When the (010) surface of lautite (CuAsS) (space group Pnma) (7.5 Å film) is calculated with PBEsol, the density of states N(E) averaged over approximately EF ± 0.2 eV is 0.306 states/eV per atom. We ran HSE06@PBE on a (110) thin film of indium monophosphide (~8 Å thick, outermost P replaced by Sb) and found that its electron affinity (EA) is 3.4 eV. When a (001)-oriented surface of β-cobalt metal (19.3 Å thin film) is calculated with EAM (force field), the surface energy σ is 2.5 J/m2. In the lab, Co (Fm-3m) shows a mean surface energy of 2.282 J/m² (high temperature, near melting point). When a (010)-oriented surface of monoclinic caustic soda (6.7 Å thin film) is calculated with PBEsol, the VBM depth below vacuum is 4.1 eV. We ran PBE on the (11-20) surface of CuPt-ordered InGaAs2 (space group R3m) (4.2 Å film) and found that its VBM depth below vacuum is 5.1 eV. We ran PBE on Hf2VRe3 (space group P63/mmc) and found that its lattice parameter along the a axis is 5.289 Å, its lattice parameter c is 8.450 Å, its crystallographic density Dx is 15.68 g cm⁻³, its avg. NN distance rNN is 2.750 Å and its mean interatomic distance between hafnium and its 16 nearest neighbouring atoms is 3.111 Å. When the (11-20) surface of GaVC2 (space group P63mc) (4.9 Å film) is calculated with PBEsol, the electron affinity (EA) is 4.2 eV. When a gallium dopant on a silicon site in orthorhombic zinc silicon nitride (25% Ga doping) is calculated with r2SCAN+rVV10, the theoretical largest energy gap near the Fermi level is 3.282 eV and the theoretical ε(lowest unoccupied) − ε(highest occupied) is 0.000 eV. We ran PBE on body-centered cubic gold and found that its density of states N(E) averaged over approximately EF ± 0.4 eV is 0.242 states/eV per atom. We ran PBE on a cadmium dopant on a copper site in Ba2CuO2Cl (space group R-3m, No. 166) (substitution level 1/4) and found that its net spin magnetic moment per cell is 0.999 Bohr magnetons and its largest atomic spin magnetic moment is 0.304 Bohr magnetons. We ran LDA on manganese(III) orthophosphate (space group Cmcm, No. 63) and found that its density of states N(E) averaged over approximately EF ± 0.4 eV is 0.155 states/eV per atom, its spin polarization near the Fermi level is 99.98 % and its largest atomic spin magnetic moment is 3.888 Bohr magnetons. We ran RPBE on InAlAsSb (space group R3m, No. 160) and found that its theoretical ε(lowest unoccupied) − ε(highest occupied) is 0.163 eV.